Computed values

Compound	Space group	System	Method	Result
rhombohedral perovskite LaCuO3	-	(11-20) surface plane, outermost layer 2 O, subsurface O	r2SCAN meta-GGA	sphere-integrated magnetic moment of the topmost copper atoms 0.22 Bohr magnetons
Ni0.5Zn0.5WO4	P2/c	random alloy	r2SCAN+U	average sphere-integrated spin moment magnitude per Ni atom 1.71 Bohr magnetons